Calculated properties

## rutile-type TiO2 with 3 Ga and 3 Ta substituted on the Ti sublattice per 8-formula-unit cell, one quasi-random cell, stress-free, space group Imm2, the ideal rutile cell's axes a ≤ b
PBEsol on r2SCAN+rVV10 geometries results
remark: not checked against measurements
mean Born dynamical charge of gallium in the a direction: 3.68 e
avg. Ga Born effective charge (BEC, bb component): 3.68 e
mean cc component of the Born effective charge tensor of Ga: 4.17 e
mean Born dynamical charge of titanium in the a direction: 5.68 e
avg. Ti Born effective charge (BEC, bb component): 5.68 e
mean cc component of the Born effective charge tensor of Ti: 5.96 e

## rutile TiO2 with 2 Ti replaced by Ga and 1 oxygen vacancy in a supercell of 8 formula units, lowest arrangement found, (101) film clamped to the lattice of RuO2, space group P1, the ideal rutile cell's axes
PBEsol on r2SCAN+rVV10 geometries results
remark: not checked against measurements; for one orientation of the dopants
mean Born dynamical charge of gallium in the a direction: 3.29 e
avg. Ga Born effective charge (BEC, bb component): 3.18 e
mean cc component of the Born effective charge tensor of Ga: 3.99 e
mean Born dynamical charge of titanium in the a direction: 6.01 e
avg. Ti Born effective charge (BEC, bb component): 5.73 e
mean cc component of the Born effective charge tensor of Ti: 6.64 e

## perovskite BaTiO3 with 2 Ga for Ti and 1 O vacancy in 8 formula units, lowest arrangement found, stress-free, space group P4mm, pseudocubic axes a ≤ b ≤ c
PBEsol on r2SCAN+rVV10 geometries results
remark: not checked against measurements
mean Born dynamical charge of gallium in the a direction: 4.39 e
avg. Ga Born effective charge (BEC, bb component): 4.39 e
mean cc component of the Born effective charge tensor of Ga: 2.27 e
mean Born dynamical charge of oxygen in the a direction: -3.02 e
avg. O Born effective charge (BEC, bb component): -3.02 e
mean cc component of the Born effective charge tensor of O: -2.65 e

## (Ga, Sb) co-doped anatase TiO2 (4 Ga_Ti + 4 Sb_Ti in 8 f.u.), lowest arrangement found, stress-free, space group P2/c, the ideal anatase cell's axes a ≤ b
PBEsol on r2SCAN+rVV10 geometries results
remark: not checked against measurements
mean Born dynamical charge of gallium in the a direction: 3.64 e
avg. Ga Born effective charge (BEC, bb component): 3.64 e
mean cc component of the Born effective charge tensor of Ga: 3.24 e
mean Born dynamical charge of antimony in the a direction: 4.51 e
avg. Sb Born effective charge (BEC, bb component): 4.51 e
mean cc component of the Born effective charge tensor of Sb: 4.79 e

## perovskite (SrTiO3)_8 cell with Ga occupying 1 and Ta occupying 1 of the Ti positions, lowest arrangement found, stress-free, space group R3, pseudocubic axes a ≤ b ≤ c
PBEsol on r2SCAN+rVV10 geometries results
remark: not checked against measurements
mean Born dynamical charge of gallium in the a direction: 4.22 e
avg. Ga Born effective charge (BEC, bb component): 4.22 e
mean cc component of the Born effective charge tensor of Ga: 4.22 e
mean Born dynamical charge of tantalum in the a direction: 7.95 e
avg. Ta Born effective charge (BEC, bb component): 7.95 e
mean cc component of the Born effective charge tensor of Ta: 7.95 e